Within LDA, the point defect V(Sr) (q = 0) in strontium gold indium germanide Sr3AuIn3Ge2 (space group P31m, No. 157) (27-atom host supercell, chemical potentials taken from the elemental phases) (remark: doubtful: it includes the strain energy of another functional's geometry) is found to have a defect formation enthalpy ΔHf of 3.48 eV. Within r2SCAN, the point defect Sb(Se) (next to 1 Cu, 2 Mn and 1 Rh) in copper manganese rhodium selenide CuMnRhSe4 (space group Imma, No. 74) (1 of 16 replaced) (remark: not the ground state) is found to have a density of states within about 0.4 eV of the Fermi energy of 0.375 states/eV per atom, a spin polarisation near the Fermi level of 38.00 %, a net μ_spin per cell of 12.01 μB and a largest local spin magnetic moment μ_spin of 3.599 μB. The (100) face of lanthanum hafnium arsenide La4HfAs5 (space group I4, No. 79) (9.4 Å thick) was studied in PBEsol, where its density of states within about 0.2 eV of the Fermi energy equals 0.403 states/eV per atom. Cu4ZnCdGe2Se8 (space group Amm2, No. 38) was studied in MS2 (remark: doubtful: it includes the strain energy of another functional's geometry), where its mixing energy relative to Cu2ZnGeSe4 and Cu2CdGeSe4 in the Fmm2 structure equals 3.552 meV per atom. The (10-10) surface of NbMoCo4 (space group P-3m1) (12.1 Å film) was studied in SevenNet-0 (machine-learned potential), where its γ_surf equals 2.22 J m⁻². Within PBEsol, Sc4Si3GeO14 (space group R-3m, No. 166) (remark: doubtful) is found to have an electron effective mass m* of 2.61 m_0. Within r2SCAN, the point defect Pd(Au) (6-fold site) in Ca-Au-Sn compound Ca2Au9Sn (space group C2/m, No. 12) (1 of 27 replaced) is found to have a density of states within about 0.4 eV of the Fermi energy of 0.339 states/eV per atom. The point defect Sb(Te) in stannite-type Cu2HgSiTe4 (1 of 16 replaced) was studied in PBEsol, where its energy of substitution equals 0.65 eV.